Al2Sn2O5 (space group P21) | r²SCAN+rVV10 | heat of formation: -2.48 eV per atom
intermetallic Y2Fe3Ir (space group P63/mmc) | r2SCAN meta-GGA | heat of formation: -0.28 eV per atom
magnesium orthosilicate (Mg2SiO4) (space group I-4) | r2SCAN meta-GGA | heat of formation: -2.92 eV per atom [experiment: Mg2SiO4 (forsterite, Pnma): formation enthalpy -3.2232 eV/atom (298 K)]
Ga2NbO5 (space group P-1) | r2SCAN meta-GGA | heat of formation: -2.30 eV per atom
intermetallic MnCo3GaAl (space group P3m1) | r2SCAN meta-GGA | heat of formation: -0.31 eV per atom
ruthenium silver germanide (Ru2AgGe) (space group P63/mmc) | r2SCAN meta-GGA | heat of formation: 0.24 eV per atom
strontium niobium vanadium oxide (SrNbVO6) (space group P-1) | r2SCAN meta-GGA | heat of formation: -2.94 eV per atom
Cs2Au2Sn (space group I4/mmm) | r2SCAN meta-GGA | heat of formation: -0.33 eV per atom
orthorhombic osmium diboride (space group Pmmn) | r2SCAN meta-GGA | heat of formation: -0.23 eV per atom
titanium tungsten nitride (TiWN3) (space group P2/m) | r2SCAN meta-GGA | heat of formation: -1.01 eV per atom
magnesium beryllium selenide (MgBe4Se5) (space group P21) | r²SCAN+rVV10 | heat of formation: -1.01 eV per atom
TaCo4Ge4 (space group P21/m) | r2SCAN meta-GGA | heat of formation: -0.13 eV per atom